Ca2Cu2AsSb in P-6m2; r2SCAN meta-GGA; lattice constant a: 4.305 Å; lattice constant c: 8.093 Å; density: 5.164 g/cm³; mean distance to the nearest neighbour: 2.708 Å; shortest distance from Sb to its first shell of neighbours: 2.485 Å; longest distance from Sb to its first shell of neighbours: 2.485 Å
InScY4Sb6 in Cm; MACE-MPA-0 (machine-learned potential) (remark: without LO-TO splitting); highest zone-center phonon frequency: 187 cm⁻¹
BaCdTiSe4 in P4/nbm; DD-r2SCANH; calculated smallest direct gap: 3.386 eV
Pd-Pt-Ni compound PdPtNi8 in P4/m; r2SCAN+rVV10; density of states within about 0.4 eV of the Fermi level: 1.178 states/eV per atom; spin polarisation near the Fermi level: -73.70 %; largest spin moment on one atom: 0.787 μB